Calculated properties

Crystal & Symmetry & System & expt. & Functional & Remark & Result \\
\hline
Lu2Ta3N4 & I4/mmm & - & - & r2SCAN & - & energy of formation -1.41 eV per atom \\
rock-salt CrN & Fm-3m & - & Young's modulus 400 GPa (298 K) & r2SCAN & - & shear modulus 193 GPa; Young's modulus 467 GPa \\
monoclinic Na$_{4}$CaFe$_{3}$P$_{4}$O$_{16}$ & P2/m & - & - & r2SCAN+U & - & shear modulus 47 GPa; Young's modulus 122 GPa \\
monoclinic ordered Ge$_{0.5}$Si$_{0.5}$As & Cm & carriers: electrons & - & HSE06 & - & least vertical distance from the electrons' band to the next, near its edge, in HSE06, up to 5 eV 0.63 eV \\
trigonal Sb$_{2}$As$_{4}$Te$_{3}$ & P$\bar{3}$m1 & - & - & r2SCAN+D4 & - & bulk modulus 41 GPa \\
Cu4Ge & I4/m & - & - & r2SCAN & - & net moment 0.00 μB per atom \\
orthorhombic Na$_{4}$B$_{5}$C$_{5}$ & Ima2 & - & - & r2SCAN & - & calculated band gap 0.00 eV \\
Cu5Sn & F-43m & - & - & r2SCAN & - & bulk modulus 133 GPa \\
La3InSiTe7 & P63 & - & - & r2SCAN & - & density 6.11 g/cm³; energy above competing phases 107 meV/atom; cohesive energy 4.09 eV/atom \\
orthorhombic TaSrS$_{3}$ & Pnma & - & - & r2SCAN & - & density 5.70 g/cm³; energy above competing phases 104 meV/atom; cohesive energy 5.36 eV/atom; states at Fermi level 0.19 per eV per atom \\
Be2SiO4 & R-3 & temperature: 300 & - & PBEsol & - & lattice thermal conductivity in its best direction at 300 K by the Boltzmann equation in PBEsol 71.74 W/(m K); mean lattice thermal conductivity with one isotope of each element at 300 K by the Boltzmann equation in PBEsol 54.47 W/(m K); share of the heat-carrying phonons' scattering that is by four-phonon collisions at 300 K by the Boltzmann equation in PBEsol 3.2 %; free path beyond which half of the heat is carried at 300 K by the Boltzmann equation in PBEsol 162.4 nm; lattice thermal conductivity along a at 300 K by the Boltzmann equation in PBEsol 45.20 W/(m K); lattice thermal conductivity along b at 300 K by the Boltzmann equation in PBEsol 45.20 W/(m K) \\
rhombohedral GaBiO$_{3}$ & R3c & - & - & r2SCAN & without LO-TO splitting & top optical phonon 690 cm⁻¹ \\
orthorhombic SO$_{2}$Cl$_{2}$(100) & Fdd2 & - & - & r2SCAN+rVV10 & - & surface energy 0.09 J/m² \\
IrSn & P-62m & - & - & r2SCAN & - & net moment 0.00 μB per atom \\
tetragonal Bi$_{2}$Pt$_{2}$MgLu & P$\bar{4}$m2 & - & - & r2SCAN+rVV10 & - & energy of formation -0.81 eV per atom \\
monoclinic TaHoEu$_{2}$O$_{6}$ & P2$_{1}$/c & - & - & Boltzmann equation in r2SCAN & - & share of the lattice thermal conductivity that is tunnelling between modes at 300 K by the Boltzmann equation in r2SCAN 10.44 %; mean width of the phonons, as a share of their frequency, in r2SCAN at 300 K 2.9 % \\
orthorhombic SnAs$_{2}$ & Pnma & temperature: 300 & - & r2SCAN & - & lattice thermal conductivity along c at 300 K by the Boltzmann equation in r2SCAN 2.85 W/(m K) \\
trigonal InMg$_{2}$SbTe$_{2}$ & P3m1 & start: HSE06 & - & G0W0 from HSE06 with spin-orbit coupling & - & calculated band gap 1.47 eV \\
rhombohedral SiClF$_{3}$(01$\bar{1}$1) & R3m & - & - & r2SCAN+rVV10 & - & surface energy 0.10 J/m² \\
rhombohedral Pt$_{3}$Ca$_{2}$O$_{8}$ & R$\bar{3}$m & temperature: 300 & - & Boltzmann equation in PET-MAD, on a structure that the potential relaxed and DFT didn't & - & mean lattice thermal conductivity at 300 K by the Boltzmann equation in a learned potential 22.57 W/(m K); lattice thermal conductivity in its best direction at 300 K by the Boltzmann equation in a learned potential 26.73 W/(m K); lattice thermal conductivity in its worst direction at 300 K by the Boltzmann equation in a learned potential 14.25 W/(m K); ratio of the best direction's lattice thermal conductivity to the worst's at 300 K by the Boltzmann equation in a learned potential 1.88; mean lattice thermal conductivity with one isotope of each element at 300 K by the Boltzmann equation in a learned potential 22.80 W/(m K); mean width of the phonons, as a share of their frequency, at 300 K by the Boltzmann equation in a learned potential 0.75 % \\
monoclinic BiSbTe$_{2}$Se$_{2}$ & Cm & temperature: 600, bands: hse06, carriers: electrons, doping: 19 & - & r2SCAN's bands fitted to HSE06's (with spin-orbit coupling) & - & band gap of the bands used, in HSE06 with spin-orbit coupling 0.61 eV \\
V4ReSi3 & I4/mcm & - & - & r2SCAN & - & net moment 0.00 μB per atom \\
orthorhombic DyBO$_{3}$ & Pnma & - & - & r2SCAN & - & energy of formation -3.33 eV per atom \\
rhombohedral IrPdCu$_{5}$Te$_{7}$ & R3m & - & - & r2SCAN+rVV10 & - & energy of formation -0.07 eV per atom \\